Calculated properties

Calculations on Y₃ZnN (Cmcm) with SevenNet-0 (machine-learned potential) yield a bulk modulus of 59 GPa. With LDA, we obtain for a phosphorus dopant on a nitrogen site (6-fold site) in ZnHfN₂ (P3m1) (1 of 18 replaced) a theoretical widest gap near the Fermi level of 1.746 eV and a theoretical gap between filled and empty levels of 1.746 eV. With HSE06, we obtain for MgCdS2 (R3m) a theoretical band gap of 2.78 eV. With PBEsol, we obtain for a (110)-oriented Hf₃ZrC₄ surface (P4/mmm) (6.9 Å slab) a theoretical band gap of 0.00 eV. Calculations on ZnCd₇S₂Se₄Te₂ (Imm2) with HSE06 yield a density of 5.357 g/cm³, a mean distance to the nearest neighbour of 2.599 Å, a lattice constant a of 8.650 Å, a lattice constant b of 8.694 Å, a lattice constant c of 12.26 Å and a mean distance from Cd to its 4 nearest neighbours of 2.680 Å. With LDA, we obtain for a magnesium dopant on a zirconium site in zirconium monosulfide (P4/nmm) (x_Mg = 25%) a density of states within about 0.4 eV of the Fermi level of 0.363 states/eV per atom. Calculations on a rhenium dopant on a molybdenum site in calcium molybdate (C2/c) (1 of 4 replaced) with r2SCAN yield a net spin moment of the cell of 1 μB and a largest spin moment on one atom of 0.411 μB. With r2SCAN, we obtain for Br substituting for Se (next to 1 Ag and 3 Pt) in Pt2AgSe4 (P2/m) (1 in 16) a lattice constant a of 6.577 Å, a lattice constant b of 7.514 Å, a lattice constant c of 7.194 Å, a mean distance from the doped site to its 4 nearest neighbours of 2.671 Å and a change in volume per atom of 1.004 %.